Calculated properties

With r2SCAN molecular dynamics, we obtain for the recoil ejection of N from the surface of initially adsorbate-free Cu(110) slab with N added at an areal density of 5.6 nm⁻² (kick along the outward normal to the N atom, which has 4 N-Cu bonds to the surface and is outermost, 0.72 nm² cell at 0 K, one trajectory after a recoil of 5.747 eV) a restoring force F acting on the recoiling N atom at 6.21 fs of 2.99 eV/Å, a restoring force F acting on the recoiling N atom at 13.36 fs of 3.54 eV/Å, a restoring force F acting on the recoiling N atom at 21 fs of 2.82 eV/Å, a restoring force F acting on the recoiling N atom at 34.05 fs of 1.05 eV/Å, a restoring force F acting on the recoiling N atom at 50.71 fs of 0.58 eV/Å and a restoring force F acting on the recoiling N atom at 73.17 fs of 0.24 eV/Å. Calculations on the recoil ejection of N from the surface of free monolayer of h-BN (kick along the outward normal to the N atom, which has 3 N-B bonds to the surface and is outermost, 4.06 nm² cell at 0 K, one trajectory after a recoil of 20.66 eV) with r2SCAN molecular dynamics yield a restoring force F acting on the recoiling N atom at 3.23 fs of 5.54 eV/Å, a restoring force F acting on the recoiling N atom at 6.7 fs of 9.83 eV/Å, a restoring force F acting on the recoiling N atom at 10.05 fs of 9.64 eV/Å, a restoring force F acting on the recoiling N atom at 15.08 fs of 6.75 eV/Å, a restoring force F acting on the recoiling N atom at 21.88 fs of 4.78 eV/Å and a restoring force F acting on the recoiling N atom at 29.51 fs of 1.20 eV/Å.